DFT results

single-silanol-terminated (101) surface of α-cristobalite SiO2 with a hydroxyl density of 4.9 nm⁻², etch step (*O)2Si(OH)2 + H2O(g) + NH3(g) → (*O)Si(OH)3 + *OH + NH3(g) (H2O breaking the Si-O back bond, with NH3 as the proton's relay; once the site has reacted with 1 H2O), computational cell spanning 1.63 nm² in the surface plane; HSE06-D3(BJ)//r2SCAN+rVV10 (remark: not checked against measurements); total adsorption energy of the two co-adsorbed reactants (negative for exothermic adsorption) -1.33 eV; net energy change from isolated reactants to isolated products -0.07 eV; overall reaction energy at the best site identified (reactants and products both separated) -0.29 eV; adsorbed product complex energy with respect to the isolated reactants -0.81 eV